{"compound": "amorphous In-Ga-Zn oxide (In:Ga:Zn = 2:1:3)", "system": "Zn atom (bonded to 4 O at 1.91 to 2.24 Å), defect-free, quenched sample 7", "method": "HSE06 on r2SCAN geometries", "remark": "such values missed their lab check; a learned potential made the glass", "quadrupole coupling C_Q of ⁶⁷Zn [MHz]": 33.6}
{"compound": "amorphous In-Ga-Zn oxide (In:Ga:Zn = 1:1:2)", "system": "Zn atom (bonded to 4 O; 3.80 Å from the defect) at an O vacancy holding one H (charge -1; as H on metal; the missing O was bonded to 2 Ga and 1 Zn; nearest metals Ga at 1.5 Å, Ga at 1.7 Å, Zn at 2.1 Å, Zn at 3.2 Å and Zn at 3.4 Å)", "method": "LAK on r2SCAN geometries", "remark": "such values missed their lab check; a learned potential made the glass; metals trap two of the electrons, and in HSE06 such forms are almost never as stable as charge +1", "quadrupole coupling C_Q of ⁶⁷Zn [MHz]": -36.5}
{"compound": "amorphous indium gallium zinc oxide with an atomic ratio of In:Ga:Zn = 1:3:6", "system": "Zn atom (bonded to 4 O at 1.90 to 2.04 Å), no defects, quench #5", "method": "r2SCAN", "remark": "such values missed their lab check; a learned potential made the glass", "quadrupole coupling C_Q of ⁶⁷Zn [MHz]": -19.0, "field-gradient asymmetry η": 0.15}
{"compound": "amorphous Ga-Zn oxide (Ga:Zn = 1:2)", "system": "Zn atom (with a share of the trapped electrons; neighbours O at 1.95, 1.96 and 2.07 Å; nearest metal Zn at 2.45 Å; 1.98 Å from the defect) at an O vacancy holding one H (charge -1; as H on metal; the missing O was bonded to 1 Ga and 3 Zn; nearest metals Zn at 1.7 Å, Ga at 1.9 Å, Zn at 1.9 Å, Zn at 2.0 Å and Zn at 3.5 Å)", "method": "r2SCAN", "remark": "such values missed their lab check; a learned potential made the glass; it may ionize in a larger cell; metals trap two of the electrons, and in HSE06 such forms are almost never as stable as charge +1", "quadrupole coupling C_Q of ⁶⁷Zn [MHz]": 17.9, "field-gradient asymmetry η": 0.41}
{"compound": "a-In-Zn-O (cation ratio In:Zn = 2:1)", "system": "Zn atom (bonded to 4 O; 2.25 Å from the defect) at an O vacancy (charge +2; the missing O was bonded to 2 In and 2 Zn; nearest metals Zn at 2.0 Å, In at 2.2 Å, Zn at 2.3 Å, In at 2.4 Å and In at 3.6 Å)", "method": "HSE06 on r2SCAN geometries", "remark": "such values missed their lab check; a learned potential made the glass; includes a lasting rearrangement of the glass", "quadrupole coupling C_Q of ⁶⁷Zn [MHz]": -20.3}
{"compound": "a-In-Zn-O (cation ratio In:Zn = 1:2)", "system": "Zn atom (bonded to 4 O; 2.75 Å from the defect) at an O vacancy holding two H (charge 0; as two H on metals; the missing O was bonded to 1 In and 3 Zn; nearest metals Zn at 1.8 Å, In at 1.8 Å, Zn at 2.2 Å, Zn at 2.7 Å and In at 3.2 Å)", "method": "LAK on r2SCAN geometries", "remark": "such values missed their lab check; a learned potential made the glass", "quadrupole coupling C_Q of ⁶⁷Zn [MHz]": 25.3}
{"compound": "a-Ga-Zn-O (cation ratio Ga:Zn = 2:1)", "system": "Zn atom (bonded to 5 O at 1.93 to 2.28 Å), no defects, quench #5", "method": "r2SCAN", "remark": "such values missed their lab check; a learned potential made the glass; the sign means little, as η is near 1", "quadrupole coupling C_Q of ⁶⁷Zn [MHz]": -33.4, "field-gradient asymmetry η": 0.97}
{"compound": "low-density amorphous structure of InGaZnO4 at 5.24 grams per cubic centimetre", "system": "Zn atom (neighbours O at 1.95, 1.99 and 2.03 Å; H at 1.65 Å; nearest metal Ga at 2.74 Å; 1.65 Å from the defect) at an O vacancy with one H 2.1 Å away (charge -1; as H on metal; the missing O was bonded to 2 Ga and 1 Zn; the metals nearest to the vacant site are Ga at 1.4 Å, Ga at 1.4 Å, Zn at 1.9 Å, Ga at 3.8 Å and In at 3.8 Å)", "method": "r2SCAN", "remark": "such values missed their lab check; a learned potential made the glass; metals trap two of the electrons, and in HSE06 such forms are almost never as stable as charge +1", "quadrupole coupling C_Q of ⁶⁷Zn [MHz]": 15.7, "field-gradient asymmetry η": 0.85}
{"compound": "a-In-Zn-O (cation ratio In:Zn = 1:5)", "system": "Zn atom (bonded to 4 O; to 5 O without the defect; 2.46 Å from the defect) at an O vacancy (charge +2; the missing O was bonded to 4 Zn; nearest metals Zn at 2.0 Å, Zn at 2.1 Å, Zn at 2.3 Å, Zn at 2.5 Å and Zn at 3.3 Å)", "method": "r2SCAN", "remark": "such values missed their lab check; a learned potential made the glass; includes a lasting rearrangement of the glass", "quadrupole coupling C_Q of ⁶⁷Zn [MHz]": 41.0, "field-gradient asymmetry η": 0.10}
{"compound": "amorphous indium gallium zinc oxide with an atomic ratio of In:Ga:Zn = 5:1:6", "system": "Zn atom (bonded to 5 O; 3.38 Å from the defect) at interstitial H (charge -1; as a hydroxyl; nearest metals Zn at 2.4 Å, In at 2.4 Å, Zn at 2.4 Å, In at 2.5 Å and Zn at 2.9 Å)", "method": "r2SCAN", "remark": "such values missed their lab check; a learned potential made the glass; the structure isn't a minimum in HSE06; it may ionize in a larger cell; metals trap two of the electrons, and in HSE06 such forms are almost never as stable as charge +1; the sign means little, as η is near 1", "quadrupole coupling C_Q of ⁶⁷Zn [MHz]": 23.2, "field-gradient asymmetry η": 1}
{"compound": "a-Ga-Zn-O (cation ratio Ga:Zn = 1:1)", "system": "Zn atom (bonded to 4 O; to 3 O without the defect; 3.19 Å from the defect) at an O vacancy (charge +2; the missing O was bonded to 2 Ga and 1 Zn; nearest metals Zn at 1.8 Å, Ga at 2.0 Å, Ga at 2.4 Å, Ga at 3.0 Å and Zn at 3.2 Å)", "method": "r2SCAN", "remark": "such values missed their lab check; a learned potential made the glass", "quadrupole coupling C_Q of ⁶⁷Zn [MHz]": 22.6, "field-gradient asymmetry η": 0.63}
{"compound": "a-Ga-Zn-O (cation ratio Ga:Zn = 1:5)", "system": "Zn atom (bonded to 4 O; 3.88 Å from the defect) at interstitial H (charge -1; as H on metal; nearest metals Zn at 1.6 Å, Zn at 1.7 Å, Zn at 2.7 Å, Zn at 2.9 Å and Zn at 3.0 Å)", "method": "r2SCAN", "remark": "such values missed their lab check; a learned potential made the glass; usually not the lowest form at this charge; includes a lasting rearrangement of the glass", "quadrupole coupling C_Q of ⁶⁷Zn [MHz]": 29.1, "field-gradient asymmetry η": 0.71}
{"compound": "amorphous In-Ga-Zn oxide (In:Ga:Zn = 1:4:1)", "system": "Zn atom (bonded to 4 O; 2.58 Å from the defect) at interstitial H (charge -1; as a hydroxyl; nearest metals Ga at 2.3 Å, Zn at 2.6 Å, Ga at 2.6 Å, In at 2.8 Å and Zn at 2.9 Å)", "method": "LAK on r2SCAN geometries", "remark": "such values missed their lab check; a learned potential made the glass; metals trap two of the electrons, and in HSE06 such forms are almost never as stable as charge +1; includes a lasting rearrangement of the glass", "quadrupole coupling C_Q of ⁶⁷Zn [MHz]": -26.3}
{"compound": "a-In-Zn-O (cation ratio In:Zn = 5:1)", "system": "Zn atom (bonded to 4 O; 3.56 Å from the defect) at an O vacancy (charge +2; the missing O was bonded to 4 In; nearest metals In at 1.8 Å, In at 2.4 Å, In at 2.9 Å, In at 3.0 Å and Zn at 3.2 Å)", "method": "HSE06 on r2SCAN geometries", "remark": "such values missed their lab check; a learned potential made the glass", "quadrupole coupling C_Q of ⁶⁷Zn [MHz]": 13.2}
{"compound": "amorphous In-Ga-Zn oxide (In:Ga:Zn = 1:1:4)", "system": "Zn atom (bonded to 4 O at 1.94 to 2.12 Å), defect-free, quenched sample 5", "method": "r2SCAN", "remark": "such values missed their lab check; a learned potential made the glass; the sign means little, as η is near 1", "quadrupole coupling C_Q of ⁶⁷Zn [MHz]": -12.1, "field-gradient asymmetry η": 0.94}
{"compound": "amorphous In-Ga-Zn oxide (In:Ga:Zn = 1:3:2)", "system": "Zn atom (bonded to 5 O; to 4 O without the defect; 2.35 Å from the defect) at interstitial H (charge -1; as a hydroxyl; nearest metals Zn at 2.4 Å, Zn at 2.4 Å, Zn at 2.4 Å, Ga at 2.6 Å and In at 2.7 Å)", "method": "r2SCAN", "remark": "such values missed their lab check; a learned potential made the glass; metals trap two of the electrons, and in HSE06 such forms are almost never as stable as charge +1; includes a lasting rearrangement of the glass", "quadrupole coupling C_Q of ⁶⁷Zn [MHz]": -21.1, "field-gradient asymmetry η": 0.87}
{"compound": "amorphous indium gallium zinc oxide with an atomic ratio of In:Ga:Zn = 2:1:2", "system": "Zn atom (bonded to 4 O; 2.42 Å from the defect) at interstitial H (charge -1; as H on metal; nearest metals In at 1.8 Å, In at 2.0 Å, Zn at 2.4 Å, Zn at 2.7 Å and In at 3.2 Å)", "method": "HSE06 on r2SCAN geometries", "remark": "such values missed their lab check; a learned potential made the glass; usually not the lowest form at this charge", "quadrupole coupling C_Q of ⁶⁷Zn [MHz]": -16.8}
{"compound": "a-In-Zn-O (cation ratio In:Zn = 1:3)", "system": "Zn atom (bonded to 4 O at 1.94 to 2.07 Å) (the higher in coupling of 2 such), no defects, quench #5", "method": "HSE06 on r2SCAN geometries", "remark": "such values missed their lab check; a learned potential made the glass", "quadrupole coupling C_Q of ⁶⁷Zn [MHz]": 29.1}
{"compound": "amorphous indium gallium zinc oxide with an atomic ratio of In:Ga:Zn = 3:1:2", "system": "Zn atom (bonded to 4 O; 3.25 Å from the defect) at an O vacancy holding one H (charge +1; as H on metal; the missing O was bonded to 1 In and 2 Zn; nearest metals Zn at 1.9 Å, Zn at 2.0 Å, In at 2.1 Å, In at 3.3 Å and Ga at 3.4 Å)", "method": "HSE06 on r2SCAN geometries", "remark": "such values missed their lab check; a learned potential made the glass", "quadrupole coupling C_Q of ⁶⁷Zn [MHz]": -33.1}